| crystal | space group | system | method | result |
|---|---|---|---|---|
| Ta2V3S8 | C2/m | - | r2SCAN meta-GGA | V/N 18 Å^3/atom |
| As₃Cu₂ScZr | P6₃mc, #186 | (101̄0) facet | r2SCAN meta-GGA | specific surface energy 0.8 J/m2 |
| Bi₁₅Co₁₃Zr₁₅ | I4̄m2, #119 | - | r2SCAN meta-GGA | calculated energy gap 0.0 eV |
| CuNiTi | I4mm, #107 | (110) facet, nonmagnetic calculation | r2SCAN meta-GGA | electron work function 4.6 eV |